intermetallic Sc$_2$AgAl$_2$ (space group P4/mbm, #127), neutral Al self-interstitial, 30-atom cell
functional: HSE03
average DOS within approximately ±0.4 eV of the Fermi level: 0.487 states/eV per atom

BaNi2Si (space group P63/mmc), neutral Si vacancy, 32-atom cell
functional: PBEsol
average DOS within approximately ±0.4 eV of the Fermi level: 0.701 states/eV per atom

intermetallic MoMnFeGa (space group F$\bar{4}$3m, #216), Sn at the Ga position, 1 in 8
functional: r2SCAN
substitution energy E$_{sub}$: 1.31 eV

B2 CoGa (space group Pm-3m), Fe substituting for Co, 1 in 16
functional: r2SCAN
average DOS within approximately ±0.4 eV of the Fermi level: 0.508 states/eV per atom